Computed values

Within DFT-HSE06, Al substituting for B (site 3 of 3) in Hf2B3 (Cmcm) (1 in 30) is found to have a DOS near EF (about ±0.4 eV) of 0.193 states/eV per atom.
Zinc at the copper position in L10 AuCu (P4/mmm, no. 123) (1 out of 16) was studied in DFT (LDA), where its DOS near EF (about ±0.4 eV) equals 0.294 states/eV per atom.
Tin at the aluminum position in Y3AlN (Pm-3m, no. 221) (1 out of 8) was studied in OFR2, where its DOS near EF (about ±0.4 eV) equals 0.428 states/eV per atom.
Within SG4, Ni2CuTe2S4 (Cm) is found to have a DOS near EF (about ±0.4 eV) of 0.560 states/eV per atom.
Lutetium at the titanium position (site 3 of 3) in Ba2Ti6O13 (C2/m, no. 12) (1 out of 12) was studied in r²SCAN+SOC, where its DOS near EF (about ±0.4 eV) equals 0.303 states/eV per atom.
ThSi2-type YSi2 was studied in HISS, where its DOS near EF (about ±0.4 eV) equals 0.339 states/eV per atom.
Sc2FeCo3 (R-3m, no. 166) was studied in WC, where its DOS near EF (about ±0.4 eV) equals 1.027 states/eV per atom, its spin polarization near EF equals -36.36 % and its maximum site-projected spin moment equals 2.252 Bohr magnetons.
Pb substituting for Al in PtPd2Al (Fmmm) (1 in 8) was studied in DFT-HSE06, where its DOS near EF (about ±0.4 eV) equals 0.385 states/eV per atom.
A neutral molybdenum vacancy defect (site 1 of 2) in TaMo2ReSe8 (Pmm2, no. 25) (periodic cell with 24 atoms) was studied in MS-B86bl, where its DOS near EF (about ±0.4 eV) equals 0.414 states/eV per atom, its spin polarization near EF equals 4.84 % and its maximum site-projected spin moment equals 0.097 Bohr magnetons.
Within DFT-PBEsol, CaIr2In7 (I4/mmm, no. 139) is found to have a DOS near EF (about ±0.4 eV) of 0.501 states/eV per atom.
Aluminum at the cobalt position in HfCoSi (Pnma, no. 62) (1 out of 8) was studied in BEEF-vdW, where its DOS near EF (about ±0.4 eV) equals 0.663 states/eV per atom.
A neutral tantalum vacancy defect (site 1 of 4) in Ta5MoN6 (P-6, no. 174) (periodic cell with 36 atoms) was studied in DFT-PBEsol, where its DOS near EF (about ±0.4 eV) equals 0.195 states/eV per atom.
Within TPSS, a neutral Co vacancy in ScCoCuSn (F-43m) (32-atom cell) is found to have a DOS near EF (about ±0.4 eV) of 0.696 states/eV per atom.
Within DFT-HSE06, Sr4CaB3PN5 (Pm, no. 6) (widely separated impurity pair) is found to have a DOS near EF (about ±0.4 eV) of 0.010 states/eV per atom.
Within DFT-HSE06, Co2PdAl3 (P4/mmm, no. 123) is found to have a DOS near EF (about ±0.4 eV) of 0.180 states/eV per atom.
Within DFT-r2SCAN, V2Co2Au (P4/mbm, no. 127) is found to have a DOS near EF (about ±0.4 eV) of 0.921 states/eV per atom.
Within r²SCAN+rVV10, a neutral silver vacancy defect (site 1 of 2) in Ag2MnAlS4 (I-4, no. 82) (periodic cell with 32 atoms) (remark: doubtful: the average over energy may be far from the value at the Fermi level itself, and can even change the other way) is found to have a DOS near EF (about ±0.4 eV) of 0.367 states/eV per atom.
ordered Hf0.5Ti1.5Al (P-3m1, no. 164) was studied in DFT-PBEsol, where its DOS near EF (about ±0.4 eV) equals 0.992 states/eV per atom, its Voigt–Reuss–Hill shear modulus equals 70.01 GPa, its VRH-averaged elastic modulus E equals 175.9 GPa, its C11 equals 221.4 GPa, its C12 equals 98.26 GPa and its C13 equals 57.61 GPa.
Within DFT-HSE06, a neutral hydrogen interstitial in ZrTi2N3 (P-3m1, no. 164) (periodic cell with 48 atoms) is found to have a DOS near EF (about ±0.4 eV) of 0.306 states/eV per atom.
Within DFT-HSE06, a neutral Bi interstitial in NiIn6Bi2 (P31m) (27-atom cell) (remark: doubtful: the cell, or its vacuum, may be too small for this result) is found to have a DOS near EF (about ±0.4 eV) of 0.378 states/eV per atom.
Within AM05, substitutional beryllium in Al (I4/mmm, no. 139) (1 out of 36) is found to have a DOS near EF (about ±0.4 eV) of 0.364 states/eV per atom.
Within r²SCAN+SOC, a neutral gold vacancy defect (8-fold site) in LaAu5Ga2Sn (P4/mmm, no. 123) (periodic cell with 36 atoms) is found to have a DOS near EF (about ±0.4 eV) of 0.387 states/eV per atom.
Within DFT-r2SCAN, ordered Zr0.5Ti0.5N (P-3m1, no. 164) is found to have a DOS near EF (about ±0.4 eV) of 0.332 states/eV per atom.
Germanium at the silicon position in La2RhSi3 (P6/mmm, no. 191) (1 out of 12) was studied in DFT-PBEsol, where its DOS near EF (about ±0.4 eV) equals 0.463 states/eV per atom.